Simulation summary

Within hybrid DFT (HSE06), RbCuF3 (space group I4/mcm) is found to have a mean atomic volume of 15 A^3/atom.

tetragonal Np2Rh2In (space group P4/mbm) was studied in hybrid DFT (HSE06), where its theoretical VBM–CBM gap equals 0.0 eV.

Within MACE-MPA-0 (machine-learned potential), Ru5Sn7 (space group I4mm) is found to have an elastic constant C44 of 55.93 GPa and a Poisson's ratio (Voigt–Reuss–Hill average) of 0.310.

Within hybrid DFT (HSE06), a (11-20) slab of hexagonal Co3PdNi2 (space group P-6m2) (7.6 Å thick) is found to have a theoretical VBM–CBM gap of 0.0 eV.

A (001) film of Co2Pt (roughly 11 Å in thickness, outermost Co sites occupied by Rh) was studied in DFT (r2SCAN) (remark: doubtful), where its DOS near EF (about ±0.2 eV) equals 0.964 states/eV per atom and its spin polarization near EF equals -65.76 %.

trigonal Ta2Nb2CN (space group P3m1) was studied in r2SCAN+rVV10, where its DOS near EF (about ±0.2 eV) equals 0.377 states/eV per atom.

Within MS2, Sc4As3Se (space group Pm-3m) is found to have a DOS near EF (about ±0.4 eV) of 0.243 states/eV per atom.

A (010) slab of orthorhombic HfNb2TiO8 (space group Imm2) (10.1 Å thick) was studied in hybrid DFT (HSE06) (remark: doubtful: it includes the strain energy of another functional's geometry), where its surface energy γ equals 0.5 J m⁻².